Calculated properties

| Compound | Case | Method | Remark | Thermochemical threshold energy at 0 K [eV] |
|---|---|---|---|---|
| gas-phase dissociative electron attachment e⁻ + InMe(nBu) → InMe + nBu⁻ | - | PBE0-D3(BJ)//ωB97X-D3(BJ) | not checked against measurements | 1.09 |
| gas-phase ion-pair formation e⁻ + Rh(MeCp)(C2H4) → Rh(MeCp)⁻ + C2H4⁺ + e⁻ | - | ωB97M-V//ωB97X-D3(BJ) | not checked against measurements | 11.50 |
| gas-phase ion-pair formation e⁻ + C5F10O → (CF3)2CFCO⁻ (as loosely held pieces) + CF3⁺ + e⁻ | parent molecule: perfluoro(3-methyl-2-butanone) | PBE0-D3(BJ)//ωB97X-D3(BJ) | not checked against measurements | 10.10 |
| reaction Sc(OH)2(g) + e⁻ → Sc(OH)(g) + OH⁻(g) | - | B2GP-PLYP-D3(BJ)//ωB97X-D3(BJ) | not checked against measurements | 3.48 |
| the gas-phase dissociative ionization e⁻ + Ni(C2H4)(CO)3 → Ni(CO)3 + C2H4⁺ + 2 e⁻ | - | r2SCAN-D4//ωB97X-D3(BJ) | not checked against measurements | 11.06 |
| the gas-phase ion-pair formation e⁻ + InH2(OH) → InH2⁺ + OH⁻ + e⁻ | - | r2SCAN-D4//ωB97X-D3(BJ) | not checked against measurements | 8.99 |
| the gas-phase dissociative electron attachment e⁻ + HfO(OH)2 → Hf(OH)2 + O⁻ | - | PBE0-D3(BJ)//ωB97X-D3(BJ) | not checked against measurements | 5.54 |
| gas-phase dissociative electron attachment e⁻ + AlPhCl2 → AlPhCl⁻ + Cl | - | r2SCAN-D4//ωB97X-D3(BJ) | not checked against measurements | 3.49 |